Crystal	Space group	System	experiment	Theory	Remark	Result
monoclinic ZrTiO$_4$	C2/m, No. 12	-	ZrTiO4 (Pbcn): formation enthalpy -2024.1 kJ/mol, or -3.4964 eV/atom (298 K)	GGA-PBEsol	doubtful: it includes the strain energy of another functional's geometry	ΔH$_f$ -3.31 eV per atom
orthorhombic PtNiSi$_2$	Pmn2$_1$, No. 31	-	-	GGA-PBE	-	average volume per atom 13.9 Å^3/atom
InGa$_3$Se$_4$	-	zinc substituting for indium (ZnIn) in a sheet, 1 out of 4	-	HSE	doubtful	VBM depth below vacuum 6.00 eV
orthorhombic HfWO$_4$	Cmmm, No. 65	-	-	MACE-MPA-0 (machine-learned potential)	doubtful: it relaxed to a cell whose proportions differ from the given one's by over 8%; without LO-TO splitting	highest optical phonon frequency at Γ 664 1/cm
BaCa2F6	P-3m1	(10-10) surface, 3.5 Å film	-	HSE06@PBE	-	calculated minimum direct energy gap 7.934 eV
trigonal Nb$_6$C$_5$N	P-31m, No. 162	-	-	GGA-PBE	-	average volume per atom 11.3 Å^3/atom
Ti2CO	R-3m	(10-10) surface, 5.2 Å film	-	GGA-PBEsol	-	work function φ 4.07 eV
In2Ga2AlP5	Imm2	(010) surface, 4.0 Å film	-	HSE	-	conduction band minimum below the vacuum level 3.34 eV
rhombohedral NbSiC$_2$(11-20) slab	R3m, No. 160	9.6-Å-thick slab	-	GGA-PBE	doubtful: it includes the strain energy of another functional's geometry	γ$_{surf}$ 1.67 J/m²
monoclinic Bi$_4$SSe$_3$Te$_2$	C2/m, No. 12	isolated sheet, 1-layer	-	PBE0@PBE	-	conduction band minimum below the vacuum level 4.32 eV
beta-Ga$_2$O$_3$(100) slab	-	17.7-Å-thick slab	-	GGA-PBE	doubtful: it includes the strain energy of another functional's geometry	γ$_{surf}$ 0.38 J/m²
cubic Ni	Fm-3m, No. 225	-	longitudinal speed of sound 5.85 km/s, transverse speed of sound 3 km/s (approximate), Debye temperature 375 K (coarse-grained)	MACE-MPA-0 (machine-learned potential)	-	longitudinal acoustic velocity (polycrystalline average) 6.195 km s⁻¹; isotropic aggregate V$_S$ 3.261 km s⁻¹; Θ$_D$ (elastic) 489.3 K